Sr2Cu3O5 [Cmmm, orthorhombic] by r2SCAN+rVV10 → calculated band gap 0.6 eV
Mg6RuO8 [Fm-3m, cubic] by r²SCAN → calculated band gap 0.4 eV
melilite-type Sm2Be2SiO7 by HSE (remark: 4f levels left out) → calculated band gap 6.8 eV
Tl2LuYTe4 [I-42m, tetragonal] by HSE → calculated band gap 1.6 eV
Ca4CdZnS4 [I4/mmm, tetragonal] by r2SCAN+rVV10 → calculated band gap 0.0 eV
palladium(IV) fluoride [I-4, tetragonal] by HSE → calculated band gap 2.9 eV
Rb2K4O3 [C2/m, monoclinic] by HSE → calculated band gap 2.9 eV
Cs2AgCl3 [Pnma, orthorhombic] by r2SCAN+rVV10 → calculated band gap 3.5 eV